Within PBEsol, tetragonal TbMn₂Si₂ (space group No. 139) (remark: 4f levels left out) is found to have a calculated band gap of 0.00 eV.